Simulation summary

compound  space group  functional  alloy formation enthalpy from the Pm-3m parent compounds CrNi3 and WNi3 [meV/atom]  VRH Poisson's ratio  polycrystalline P-wave velocity [km/s]  polycrystalline transverse sound velocity [km/s]  θD from elastic constants [K]
Cr2Ni9W  P-3m1, No. 164  PBEsol  -46.98  0.295  6.124  3.300  492.0